Calculated properties

| compound | system | functional | remark | vertical transition energy for radiative hole capture, initial charge state -1 [eV] |
|---|---|---|---|---|
| baddeleyite-type HfO2 | complex of hydrogen at an interstitial site and nitrogen at an interstitial site, net magnetization 0 μB (q = 0), 1 μB (q = -1) | HSE | one charge is never the lowest (negative U); the host also self-traps holes; such energies were too low in their lab check | 0.93 |